When a neutral vacancy on the molybdenum sublattice (V(Mo)) (site 3 of 3) in WMo3S3Te5 (Cm, monoclinic) (periodic cell with 24 atoms) is calculated with rev-vdW-DF2, the calculated HOMO-LUMO energy gap ΔEHL is 0.173 eV.
We ran PBE+D3 on a neutral vacancy on the aluminum sublattice (V(Al)) (5-fold site) in alpha-Al2S3 (periodic cell with 30 atoms) and found that its M_tot per cell is 1 μ_B and its largest atomic spin magnetic moment is 0.530 μ_B.